Calculated properties

| Formula | Space group | Theory | Volume [Å³ per atom] |
|---|---|---|---|
| Pb<sub>2</sub>Si<sub>5</sub>N<sub>8</sub> | #31 | r²SCAN | 12.3 |
| NaTa<sub>3</sub>O<sub>7</sub> | #119 | r²SCAN+rVV10 | 11.9 |